DFT results

Within DD-RSH-CAM, cobalt at the indium position (CoIn) in ordered In$_{0.5}$Al$_{0.5}$P [P-4m2, No. 115] (remark: this charge state isn't settled) is found to have a distance from the Co atom to its nearest neighbour, P (charge 0) of 2.42 Å, a displacement of the Co atom from the lattice site (charge 0) of 0.03 Å, a distance from the Co atom to its nearest neighbour, P (charge -1) of 2.43 Å and a displacement of the Co atom from the lattice site (charge -1) of 0.01 Å.